Calculated properties

LaRh3Zn2 (P6/mmm) | r2SCAN | energy of formation: -0.59 eV per atom
Zn2AsAt (I-42d) | r²SCAN+rVV10 | mean Bader basin volume (Zn): 17.9 Å³ | mean Bader basin volume (As): 30.4 Å³ | mean Bader basin volume (At): 45.4 Å³
LaCuO3 (No. 57) | r2SCAN | bulk over shear modulus: 2.33 | longitudinal sound speed: 5.79 km/s | transverse sound speed: 3.02 km/s | mean sound speed: 3.38 km/s | Debye temperature: 419 K | minimum lattice thermal conductivity: 1.1 W/(m K)
IrBr2Cl (No. 12) | r²SCAN+rVV10 | hole density of states mass: 4.8 m_e | effective density of valence states at 300 K: 2.6e+20 per cm³ | distance to the next valence band: 0.09 eV
BeSnP2 (No. 122) | r²SCAN with spin–orbit coupling | valence split off energy: 0.097 eV | valence spin splitting: 0.00 meV | conduction spin splitting: 0.00 meV
langasite-type Ba3Ga2Ge4O14 | r2SCAN | electrons per atom (filled shells, Ba 5p): 5.9 | band centre from the valence band top (filled shells, Ba 5p): -10.28 eV | electrons per atom (filled shells, Ga 4s): 0.5 | band centre from the valence band top (filled shells, Ga 4s): -5.75 eV | electrons per atom (filled shells, Ga 4p): 0.8 | band centre from the valence band top (filled shells, Ga 4p): -3.58 eV
BaZnF4 (No. 62) | r2SCAN | field gradient Vzz (Ba): -8.39 ×10²¹ V/m² | field gradient's asymmetry (Ba): 0.90 | quadrupole coupling size (Ba): 47.9 MHz | highest NQR line (Ba): 27.0 MHz | field gradient Vzz (Zn): -4.15 ×10²¹ V/m² | field gradient's asymmetry (Zn): 0.94
Mg2Rh3O8 (No. 12) | r2SCAN | shear modulus: 48.3 GPa | Young's modulus: 129 GPa | Poisson ratio: 0.34 | density: 5.51 g/cm³ | hydrostatic bulk modulus: 130 GPa | universal anisotropy index: 1.1
KAgScBr6 (No. 5) | r²SCAN+rVV10 | energy of formation: -1.38 eV per atom
Pd2CuAl3 (No. 164) | r2SCAN | absorption of a small sphere in water (400 to 700 nm): 21 μm²/μm³ | absorption of a small sphere in water (700 to 1350 nm): 5.4 μm²/μm³
ZrTi4Te8 (No. 166) | r²SCAN+rVV10 | nearest neighbours (Ti–Te): 2.75 Å | nearest neighbours (Zr–Te): 2.85 Å
Cs2Sn2Se3 (No. 2) | r²SCAN+rVV10 | mean Bader basin volume (Cs): 39.8 Å³ | mean Bader basin volume (Sn): 33.7 Å³ | mean Bader basin volume (Se): 38.9 Å³
RbNaCeF6 (No. 163) | r²SCAN shifted to the HSE06 gap | refractive index at long wavelengths: 1.42 | electronic permittivity: 2.02 | refractive index at 589 nm: 1.43 | birefringence at long wavelengths: 0.025 | birefringence at 589 nm: 0.026 | Abbe number: 48
Mo2TeSe3 (No. 6) | r²SCAN+rVV10 | permittivity at 633 nm (ε1): 12 | permittivity at 633 nm (ε2): 7.7
KPaPd2Sb2 (No. 164) | HSE06 | computed least direct gap: 0.60 eV | computed band gap with spin-orbit coupling: 0.36 eV | computed least direct gap with spin-orbit coupling: 0.59 eV
La2YAg (No. 139) | r2SCAN | volume: 30.8 Å³ per atom
Ag2Bi2SeS3 (No. 44) | r2SCAN | electron density of states mass: 0.79 m_e | effective density of conduction states at 300 K: 1.8e+19 per cm³ | distance to the next conduction band: 0.08 eV | hole mass: 0.57 m_e | hole density of states mass: 2.1 m_e | effective density of valence states at 300 K: 7.4e+19 per cm³
Pd7InSn2 (No. 139) | r2SCAN | reflectance (450 nm): 56 % | reflectance (550 nm): 61 % | reflectance (633 nm): 64 % | reflectance (650 nm): 64 %
KLaSe2 (No. 166) | r2SCAN | r2SCAN gap without the coupling: 2.62 eV
YAu8In2 (No. 12) | r2SCAN | interband ε2 (3 eV): 9.4 | interband ε2 (5 eV): 5.4
TaMn (No. 221) | r2SCAN | computed band gap with spin-orbit coupling: 0.00 eV
Mn3GeS7 (No. 1) | r²SCAN+rVV10 | electron mass (at 6° from b): 0.42 m_e | electron mass (at 11° from c): 0.93 m_e | electron mass (normal to the bc plane): 30 m_e
La5Pd2Al (I4/mcm) | r2SCAN | bulk modulus: 47 GPa
LaCo5Ga7 (Imm2) | r2SCAN | plasma frequency: 3.48 eV | rms Fermi velocity: 4.16 ×10⁵ m/s | resistivity times mean free path: 21.0 ×10⁻¹⁶ Ω m² | lowest plasma frequency: 3.35 eV | highest plasma frequency: 3.69 eV | resistivity times mean free path along best axis: 17.8 ×10⁻¹⁶ Ω m²